First-principles data

formula  system  functional  remark  ¹⁷O QCC (C_Q) [MHz]  electric-field-gradient (EFG) asymmetry η
underdense amorphous InGaZnO$_{4}$ of density 5.53 g/cm³  O atom (of a hydroxyl; neighbours In at 2.09 Å (which has 5 O), In at 2.14 Å (6 O), In at 2.52 Å (7 O); H at 0.996 Å; 1.0 Å from the defect) at interstitial H (charge +1; as a hydroxyl; nearest metals Zn at 2.5 Å, In at 2.6 Å, In at 2.6 Å, In at 2.7 Å and Ga at 2.9 Å)  HSE06 on r2SCAN geometries  such values missed their lab check; a learned potential made the glass  -4.09  0.89